compound & symmetry & case & method & remark & result \\
\hline
Ti(CH$_3$)Cl$_3$(g) + 2 SiH$_3$CH$_3$(g) → TiSi$_2$(s) + 3 CH$_4$(g) + 3 HCl(g) & - & - & optB88-vdW//rev-vdW-DF2 & this method missed its lab check, putting depositions too far uphill & reaction energy from total electronic energies 1.00 eV; Gibbs free energy of reaction at 200 °C and 1 bar partial pressure of each gas -0.29 eV; Gibbs free energy of reaction at 300 °C and 1 bar partial pressure of each gas -0.58 eV; Gibbs free energy of reaction at 400 °C and 1 bar partial pressure of each gas -0.87 eV \\
RhCl(CO)* → Rh(CO)* + Cl* on Al/Rh-terminated RhAl(110) & - & - & rev-vdW-DF2 & this method puts whole depositions too far uphill & reaction energy relative to isolated adsorbed species, without coadsorbate interactions 0.32 eV \\
aqueous Ge-H scission on germanium (GeH(GeH$_3$)$_2$-H cluster) with F⁻ as the etching species & - & 1 M etchant, +6 explicit H2O, direct reaction, no adduct formed & PBE0-D3(BJ)/SMD//B3LYP-D4 & this method missed its lab check & ΔG$_{RC}$ relative to isolated reactants (T = 25 °C) 22.0 kJ mol⁻¹; ΔG‡ vs. separated reactants (Ge–F formation, Ge–H cleavage, H transfer, 25 °C) 154.1 kJ mol⁻¹; G(product complex) − G(separated reactants) at 25 °C 58.8 kJ mol⁻¹ \\
BuPO3H2 adsorbed on Si(100)-(2×1), with one OH and one H on each dimer, and every OH on the same side of the row & - & molecular adsorption, coverage 0.42 nm⁻² & r2SCAN+rVV10 & - & surface preparation energy (distortion to the adsorption geometry) 0.25 eV; ΔE$_{def}$ of the adsorbate 0.16 eV; adsorbate-slab interaction energy, excluding deformation energies -1.60 eV; nonlocal vdW term of the adsorption energy -0.38 eV \\
uncovered, distorted (100) face of TaN in its cubic phase & - & Si atom (in ClH2Si; bonded to 2 H and Cl, and to Ta of the surface) of reacted SiH2Cl2 (split into ClH2Si (on Ta) and Cl (on Ta)), surface coverage 0.65 nm⁻² & r2SCAN ΔSCF on r2SCAN+rVV10 geometries & its lab check passed, but had no case like this; the thin slab distorts; the surface is metastable, as it has a lower form; the slab is probably too thin, so it may be 0.4 eV off; other products may be lower & Si 2p3/2 core-electron binding energy (CEBE) from E$_F$ on a scale anchored to one measured line 100.53 eV \\
the gas-phase ion-pair formation e⁻ + CF3SH → CF3S⁺ (rearranged) + H⁻ + e⁻ & - & parent molecule: trifluoromethanethiol & ωB97M-V//ωB97X-D3(BJ) & not checked against measurements & minimum energy thermochemically required for the reaction at 0 K 12.39 eV \\
monoclinic gallium sesquioxide & - & silver replacing gallium, 6-fold O-coordinated Ga site, mean distance 2.00 Å, total magnetic moment 2 μB for q = 0 and 1 μB for q = -1 & DFT-HSE06 & - & acceptor ionization energy (0/-) 2.29 eV; E$_c$ − ε(0/-) 1.91 eV \\
gas-phase dissociation Sn(CH2SiMe3)Cl3⁺ → Sn(CH2SiMe3)Cl2⁺ + Cl & - & - & ωB97M-V//ωB97X-D3(BJ) & not checked against measurements; the ion is at best metastable & E$_{diss}$ at 0 K 1.52 eV \\
gas-phase proton-transfer reaction SiHCl$_3$ + HN(CH$_3$)$_2$ → SiCl$_3$N(CH$_3$)$_2$ + H$_2$ & - & - & CCSD(T)//ωB97X-D3(BJ) & the same calculation in ωB97M-V missed its lab check on activation energies & ΔH‡ (298 K, singlet path, vs. separated reactants) 126.9 kJ mol⁻¹ \\
Aurivillius-phase SrBi2Ta2O9 & Cmc21 & Nb on Bi's site & DFT-HSE06 & this charge state isn't settled & nearest-neighbour Nb–O distance, charge state +2 1.79 Å; displacement of Nb from the lattice site in charge state +2 0.51 Å \\
amorphous InGaZnO4 with 6.9 OH per nm² & - & reaction O-ZrCl3* + H2O → O-ZrCl2(OH)* + HCl (co-reactant's ligand exchange; following O-H* + ZrCl4 → O-ZrCl3* + HCl; the grafted Zr is bonded to one O and one OH of the surface), 1.16 nm² cell & ωB97M-V//r2SCAN+rVV10 & not checked against measurements; one patch of a glass that a learned potential made; other bonds change too; the reference surface relaxed to a lower form & overall reaction energy, from separated reactants to separated products 0.41 eV; reaction energy ΔE, separated reactants → adsorbed products (before desorption) 0.09 eV; desorption energy of the gaseous product 0.31 eV \\
black elemental phosphorus & Cmce, #64 & - & rev-vdW-DF2 & - & phonon cutoff frequency ν$_{max}$, excluding LO–TO splitting 451 cm-1; phonon zero-point energy 0.051 eV per atom; vibrational contribution to the molar entropy at 298 K, per mole of formula units 23.5 J/(mol K) \\
HfAl & Cmcm, #63 & Hf on Al's site paired with one Al vacancy & RPBE & the same calculation in r2SCAN missed its lab check on diffusion in compounds; a lower path may exist & b-axis migration barrier 2.18 eV; activation energy for diffusion along b (formation + migration), stoichiometric crystal at 300 °C 5.15 eV \\
amorphous phase of In-Ga-Zn-O with 2:3:1 cation stoichiometry & - & In atom (bonded to 4 O; 3.73 Å from the defect) at interstitial H (charge +1; as a hydroxyl; nearest metals Ga at 2.4 Å, In at 2.6 Å, In at 2.9 Å, Zn at 3.0 Å and Ga at 3.1 Å) & DFT-r2SCAN & such values missed their lab check, which had only other elements; a learned potential made the glass; includes a lasting rearrangement of the glass & C_Q (e²qQ/h) of ¹¹⁵In -177 MHz; EFG asymmetry parameter η 0.61 \\
amorphous SiO$_2$ surface with an OH density of 4.1 nm⁻² & - & reaction O-H* + SiMe3(NHSiMe3) → O-SiMe3* + SiMe3(NH2) (SiMe3(NHSiMe3) = hexamethyldisilazane), cell footprint 1.45 nm² & r2SCAN+rVV10 & this method missed its lab check on barriers; one patch of a glass that a learned potential made; the reference surface relaxed to a lower form; the slab has a lower form & E$_{TS}$ − E$_{IS}$, with the adsorbed state as initial state (IS) 0.53 eV; E$_{TS}$ relative to the separated reactants -0.58 eV; largest barrier from a minimum on the path itself 0.60 eV \\
non-crystalline SiCN hydrogenated to 21 at.% H (cell formula Si$_{46}$N$_{32}$C$_{26}$H$_{28}$) & - & reaction Si-N + NH3 → Si-NH2 + H-N of one molecule with one Si-N bond, one representative bond, r = 1.73 Å, attacked atom Si (neighbors H ×1, N ×2, C ×1), leaving atom N (neighbors Si ×3, angles to the bond 123°/126°) & r2SCAN on r2SCAN+rVV10 geometries & not checked against measurements; the glass is a bond-switching model; other bonds change too; this glass's gap and easiest reactions may be those of defects & pre-reactive complex energy relative to the separated reactants (free molecule and empty glass) 2.03 eV \\
amorphous Al$_2$O$_3$ surface with an OH density of 7.2 nm⁻² & - & reaction C3H9OSi* + H2 → C3H10OSi + H* at a full inhibitor layer of (dimethylamino)trimethylsilane (bound by SiMe3(NMe2) + H* → SiC3H9* + C2H7N; 2.7 per nm²), 10 Pa gas pressure, 1.11 nm² cell & transition-state theory on optB88-vdW//r2SCAN+rVV10 & r2SCAN+rVV10 missed its lab check on layers' densities and losses; one patch of a glass that a learned potential made; the slab has a lower form & log10 of the net rate per site in s⁻¹ at 150 °C, for this reaction in the absence of competing ones -21.4; log10 of the net rate per site in s⁻¹ at 250 °C, for this reaction in the absence of competing ones -16.8; log10 of the net rate per site in s⁻¹ at 350 °C, for this reaction in the absence of competing ones -13.7; log10 of the net rate per site in s⁻¹ at 450 °C, for this reaction in the absence of competing ones -11.5 \\
layered hexagonal ZnO doped with 75 cat% Mg, held flat & - & cell and ions relaxed to zero stress, single Mg$_{36}$Zn$_{12}$O$_{48}$ SQS cell & r2SCAN+rVV10 & not checked against measurements & a 3.467 Å; lattice constant c 4.225 Å \\
amorphous In-Ga-O with In:Ga = 1:1 & - & Ga atom (bonded to 4 O at 1.80 to 1.91 Å) (the lower in coupling of 2 such), defect-free, melt-quenched sample 1 & LAK on r2SCAN geometries & such values missed their lab check; a learned potential made the glass & NQCC C_Q for Ga-71 -19.3 MHz \\
the gas-phase reaction P(OtBu)3 + H2O → P(OH)(OtBu)2 + tBuOH & - & - & PBE0-D3(BJ) & not checked against measurements & molar enthalpy of reaction, Δ_rH_m, at 298 K -2.0 kJ mol⁻¹; molar reaction entropy Δ_rS_m at 298 K and 1 bar 41 J/(mol K) \\
Si(NMe2)4 adsorbed on bare Cu(111) & - & molecular adsorption, coverage 1.14 nm⁻² & r2SCAN+rVV10 & - & shortest adsorbate–surface H–Cu distance 2.01 Å; largest C-H bond length change, adsorbed minus free molecule 0.025 Å; largest C-N bond length change, adsorbed minus free molecule -0.016 Å; largest Si-N bond length change, adsorbed minus free molecule 0.010 Å \\
wurtzite AlN & P63mc & N on Al's site, charge -2, spin 1, about Cs symmetry, nucleus: Al with 4 N at 1.88 to 1.90 Å, 5.41 Å from the atom with the most spin, mean of 2 alike & DFT-HSE06 & rough, as it's sensitive to the k-mesh; the isotropic part lacks core polarization & aluminum-27 A-tensor principal value closest to zero 2.96 MHz; aluminum-27 A-tensor principal value ranked second by magnitude 3.17 MHz; principal ²⁷Al hyperfine coupling of largest magnitude 3.70 MHz \\
rhodium–iodine neutral-atom pair in isolation & - & minimum-energy electronic state among those found & scalar-relativistic r2SCAN & - & energy of the next electron configuration found above the lowest at 0.35 Å separation 0.01 eV; energy of the next electron configuration found above the lowest at 0.5 Å separation 0.82 eV; energy of the next electron configuration found above the lowest at 0.6 Å separation 0.65 eV; energy of the next electron configuration found above the lowest at 0.7 Å separation 0.74 eV; energy of the next electron configuration found above the lowest at 1.2 Å separation 0.43 eV; energy of the next electron configuration found above the lowest at 1.3 Å separation 0.05 eV \\
amorphous In-Ga-O with In:Ga = 1:5 & - & O atom (bonded to 3 Ga; 2.84 Å from the defect) at an O vacancy holding one H (charge -1; as H on metal; the missing O was bonded to 3 Ga; nearest metals Ga at 1.6 Å, In at 1.8 Å, Ga at 2.1 Å, Ga at 3.1 Å and Ga at 3.4 Å) & DFT-r2SCAN & not checked against measurements; a learned potential made the glass; metals trap two of the electrons, and in HSE06 such forms are almost never as stable as charge +1; without the cell's charged background, about 0.2 eV higher per unit of positive charge; with the core hole its sign may differ & O 1s XPS binding energy shift (initial-state approximation) referenced to the mean of all O sites in the defect-free film 0.67 eV; O 1s binding energy shift without final-state effects, relative to the same atom in the absence of the defect 0.42 eV \\